Simulation summary

## clean Si0.5Ge0.5(001)-2×1, band of the antisymmetric deformation of SiH3 bonded to Si (2 modes per cell) at the reacting site after the step SiH4(g) → SiH3* + H* (at the two atoms of one dimer (bare Si and bare Si)), supercell cross-section 2.5 nm²
r²SCAN+rVV10 results
remark: the product may have lower forms
intensity-weighted ⟨ν̃_harm⟩: 934 cm^-1
vibrational wavenumber in the harmonic approximation with hydrogen exchanged for deuterium: 670 cm^-1

## a-SiN:H with 20 at.% H (Si44N62H26 model), reaction Si-N + HF → Si-F + H-N of one molecule with one Si-N bond, site: one bond selected for low TS energy, length: 1.78 Å, attacked Si neighbours: 4 N, leaving N neighbours: 1 H + 2 Si, angles to the bond at N: 112°, 133°
rev-vdW-DF2 on r²SCAN+rVV10 geometries results
remark: not checked against measurements; the glass is a bond-switching model
encounter complex energy relative to the infinitely separated molecule and glass: -0.52 eV